First-principles data

Task: estimate the r2SCAN+rVV10 result for ZrTe (10-10) [P-6m2] grown on Ca4Bi2O (001) [I4/mmm] (remark: this method failed a lab check: work of separation).
Answer: ideal work of separation 0.41 J/m^2

Q: What does r2SCAN+rVV10 give for YGe3 (010) [Cmcm] grown on InN (10-10) [P6_3mc] (remark: this method failed a lab check: work of separation)?
A: The ideal work of separation is 2.16 J/m^2.

Q: What does r2SCAN+rVV10 give for Fm-3m GeTe(110) on P3221 SiO2(01-11)?
A: The ideal work of separation is 0.15 J/m^2, the minimum interfacial distance is 1.85 Å and the interface dipole is -0.33 eV.

Task: estimate the r2SCAN+rVV10 result for Ni2Si (001) [Pnma] grown on ZrO2 (110) [Fm-3m] (remark: this method failed a lab check: work of separation).
Answer: ideal work of separation 2.55 J/m^2